crystal & space group & system & theory & formation energy [eV] \\
\hline
trigonal Ti3Ta3Al2C4 & P3m1 & neutral missing C atom (VC) (site 2 of 4), 48-atom cell, μi = μi(pure element) & MACE-MPA-0 (machine-learned potential) & 2.29 \\